crystal & space group & theory & result \\
\hline
As2 Hf3 Zr2 & C2/m, No. 12 & r2SCAN & electronic DOS at the Fermi energy 0.71 per eV per atom \\
C$_{32}$H$_{28}$F$_{6}$N$_{8}$O$_{4}$Zn & P-1, No. 2 & r2SCAN+rVV10 shifted to the HSE06 gap & threshold energy for direct absorption of 1 per micrometer 5.27 eV; theoretical onset–gap separation (E$_{onset}$ − E$_{gap}$) 0.02 eV; threshold energy for direct absorption of 10 per micrometer 5.42 eV; linear absorption coefficient (direct transitions, 589 nm) 0.00 per μm; ideal solar conversion efficiency of a 0.5 micron thick PV cell without phonon-assisted absorption 0.0 % \\
PtInF6 & P-1 & r2SCAN & effective mass of electrons 2.20 mₑ \\
Ba1 Ga2 Mg1 Zn2 & P-3m1, No. 164 & r2SCAN & R at λ = 450 nm 63 %; R at λ = 550 nm 58 %; R at λ = 633 nm 56 %; R at λ = 650 nm 54 % \\